Simulation summary

r²SCAN+rVV10 gives monoclinic (P21/c) HfO2 (clamped to the polar phase's (101) plane at -1% biaxial strain, in its own lowest orientation) (remark: the monoclinic phase is strongly distorted) an effective number of nearest neighbors of Hf of 6.0, a mean bond length at Hf sites of 2.100 angstrom, an effective number of nearest neighbors of O of 3.1 and a mean bond length at O sites of 2.103 angstrom.